Computed values

[ωB97M-V/SMD//B3LYP-D4 with no outer waters] [Ta(SO4)2(OH)(H2O)3] in water, dodecahedral, singlet, ligand bound by 4 sulfuryl O; ligand, in any protonation state: sulfate: lowest Wiberg bond order from Ta to the ligand's sulfuryl O = 0.50, highest Wiberg bond order from Ta to the ligand's sulfuryl O = 0.62, Wiberg index W_Ta–OH = 1.02, Ta–Ow Wiberg bond index (min) = 0.39, largest Wiberg index between tantalum and any aqua ligand = 0.41